| Compound | Symmetry | System | Method | Result |
|---|---|---|---|---|
| BaYRe4P4 | P4/mmm | at 3 GPa | MACE-MPA-0 (machine-learned potential) | polycrystalline shear modulus in the Voigt-Reuss-Hill approximation 43.51 GPa; polycrystalline Young's modulus (Hill) 115.9 GPa; elastic stiffness coefficient c11 187.7 GPa; elastic stiffness coefficient c12 81.62 GPa; elastic stiffness coefficient c13 94.61 GPa; elastic stiffness coefficient c33 128.7 GPa |
| RuPd3Ir2Si3 | Amm2 | on the lattice of RuPd3Ni2Si3 | PET-OMat-S (machine-learned potential) | polycrystalline shear modulus in the Voigt-Reuss-Hill approximation 80.69 GPa; polycrystalline Young's modulus (Hill) 222.7 GPa; Poisson's ratio (Voigt–Reuss–Hill average) 0.380; longitudinal wave speed cL in a polycrystal 5.803 km/s; isotropic aggregate VS 2.552 km/s; Debye temperature (elastic) 362.6 K |
| Ca2MgSbBi | Cmc21 | - | GGA-PBEsol | polycrystalline shear modulus in the Voigt-Reuss-Hill approximation 23.28 GPa; polycrystalline Young's modulus (Hill) 57.37 GPa; Poisson's ratio (Voigt–Reuss–Hill average) 0.232; longitudinal wave speed cL in a polycrystal 3.689 km/s; isotropic aggregate VS 2.179 km/s; Debye temperature (elastic) 232.7 K |
| rhombohedral aluminium carbide | - | - | SevenNet-0 (machine-learned potential) | polycrystalline shear modulus in the Voigt-Reuss-Hill approximation 84.40 GPa; polycrystalline Young's modulus (Hill) 215.0 GPa; elastic stiffness coefficient c11 288.7 GPa; elastic stiffness coefficient c12 152.5 GPa; elastic stiffness coefficient c13 59.53 GPa; elastic stiffness coefficient c33 309.6 GPa |